First-principles data

formula & symmetry & system & functional & remark & result \\
\hline
w-aluminium nitride & - & Al self-interstitial (Alᵢ), charge +2, spin 1/2, about C3v symmetry, nucleus: N with 4 Al at 1.88 to 1.90 Å, 2.71 Å from the atom with the most spin, mean of 3 alike & PBEsol on HSE06 geometries & this charge is never the stable one & isotropic ¹⁴N hyperfine coupling a 29.6 MHz; axial ¹⁴N hyperfine coupling b (A∥ = a + 2b) 3.44 MHz; net spin on the atom (in its Voronoi cell) 0.082 electrons \\
ordered Hf₀.₅Zr₀.₅O₂ & Pc & O vacancy defect complexed with a N substitutional on O (Vac_O–N_O), polar orthorhombic phase, Hf and Zr in alternate (001) planes, charge 0, spin 1/2, on the O site with 1 Hf and 2 Zr at a mean 2.11 Å and the O site with 2 Hf and 2 Zr at a mean 2.19 Å, about C1 symmetry, nucleus: N with 2 Zr at 2.07 to 2.23 Å and 2 Hf at 2.13 to 2.15 Å, part of the defect, 4.47 Å from the atom with the most spin & DD-PBE0 on HSE06 geometries & - & isotropic ¹⁴N hyperfine coupling a 3.13 MHz; axial ¹⁴N hyperfine coupling b (A∥ = a + 2b) 1.80 MHz; net spin on the atom (in its Voronoi cell) 0.059 electrons \\
carbon (C) & Fd3̄m & substitutional N dopant (N_C), charge 0, spin 1/2, about C3v symmetry, nucleus: N with 3 C at 1.47 Å, part of the defect, 2.04 Å from the atom with the most spin & r²SCAN on HSE06 geometries & in a test radical the isotropic part was over 25% off the all-electron value & isotropic ¹⁴N hyperfine coupling a 81.7 MHz; axial ¹⁴N hyperfine coupling b (A∥ = a + 2b) 10.4 MHz \\
wurtzite GaN & P63mc & Fe on Ga's site next to a vacancy of N, charge +3, spin 5/2, about C3v symmetry, nucleus: N with 1 Fe at 1.90 Å and 3 Ga at 1.94 to 2.00 Å, 1.9 Å from the atom with the most spin, mean of 3 alike & HSE06 & - & isotropic ¹⁴N hyperfine coupling a 3.73 MHz; axial ¹⁴N hyperfine coupling b (A∥ = a + 2b) 0.71 MHz; quadrupole coupling eQVzz/h of ¹⁴N -0.81 MHz; field-gradient asymmetry η 0.74; net spin on the atom (in its Voronoi cell) 0.194 electrons; net s spin on the atom (in its PAW sphere) 0.008 electrons \\
beta-trisilicon tetranitride & - & interstitial Ti atom (Tiᵢ), charge 0, spin 1, about Ci symmetry, nucleus: N with 3 Si at 1.73 to 1.74 Å, 3.29 Å from the atom with the most spin, mean of 2 alike & HSE06 & this charge is never the stable one & isotropic ¹⁴N hyperfine coupling a 2.84 MHz; axial ¹⁴N hyperfine coupling b (A∥ = a + 2b) 0.44 MHz; quadrupole coupling eQVzz/h of ¹⁴N -2.35 MHz; field-gradient asymmetry η 0.12; net spin on the atom (in its Voronoi cell) 0.031 electrons; net s spin on the atom (in its PAW sphere) 0.002 electrons \\
β-gallia & - & interstitial N atom (Nᵢ), charge +1, spin 1, about Cs symmetry, nucleus: N with 1 O at 1.22 Å and 2 Ga at 2.04 to 2.05 Å, part of the defect and with the most spin & r²SCAN on HSE06 geometries & in a test radical the isotropic part was over 25% off the all-electron value & isotropic ¹⁴N hyperfine coupling a 30.5 MHz; axial ¹⁴N hyperfine coupling b (A∥ = a + 2b) -15.5 MHz \\
sinoite (disilicon dinitride oxide) & - & Al substitutional on Si (Al_Si), charge +1, spin 1, about C1 symmetry, nucleus: N with 2 Si at 1.69 to 1.71 Å and 1 Al at 1.79 Å, 2.9 Å from the atom with the most spin & r²SCAN on HSE06 geometries & in a test radical the isotropic part was over 25% off the all-electron value & isotropic ¹⁴N hyperfine coupling a 4.29 MHz; axial ¹⁴N hyperfine coupling b (A∥ = a + 2b) 2.28 MHz \\
BN & F-43m & interstitial N, charge +1, spin 1, about D2d symmetry, nucleus: N with 4 B at 1.52 to 1.58 Å, 2.25 Å from the atom with the most spin, mean of 8 alike & DD-PBE0 on HSE06 geometries & - & isotropic ¹⁴N hyperfine coupling a 4.43 MHz; axial ¹⁴N hyperfine coupling b (A∥ = a + 2b) 1.36 MHz; net spin on the atom (in its Voronoi cell) 0.038 electrons \\
tetragonal rutile stannic oxide & - & N substitutional on O (N_O), charge +2, spin 1/2, about C1 symmetry, nucleus: N with 1 O at 1.40 Å and 2 Sn at 2.06 to 2.25 Å, part of the defect and with the most spin & DD-PBE0 on HSE06 geometries & this charge is never the stable one & isotropic ¹⁴N hyperfine coupling a 43.2 MHz; axial ¹⁴N hyperfine coupling b (A∥ = a + 2b) 41.2 MHz; quadrupole coupling eQVzz/h of ¹⁴N -5.11 MHz; net spin on the atom (in its Voronoi cell) 0.795 electrons \\
zincite (zinc(II) oxide) & - & Zn vacancy defect complexed with a N substitutional on O (Vac_Zn–N_O), charge +1, spin 1, about C1 symmetry, nucleus: N with 1 O at 1.24 Å and 3 Zn at 2.14 to 2.19 Å, part of the defect and with the most spin & DD-PBE0 on HSE06 geometries & - & isotropic ¹⁴N hyperfine coupling a 10.9 MHz; axial ¹⁴N hyperfine coupling b (A∥ = a + 2b) -12.0 MHz; quadrupole coupling eQVzz/h of ¹⁴N 1.88 MHz; net spin on the atom (in its Voronoi cell) 0.862 electrons \\
α-quartz SiO2 & P3221 & C on Si's site next to N on O's site, charge 0, spin 1/2, about C1 symmetry, nucleus: N with 1 C at 1.43 Å and 1 Si at 1.74 Å, part of the defect and with the most spin & r²SCAN on HSE06 geometries & in a test radical the isotropic part was over 25% off the all-electron value & isotropic ¹⁴N hyperfine coupling a 57.4 MHz; axial ¹⁴N hyperfine coupling b (A∥ = a + 2b) 41.4 MHz \\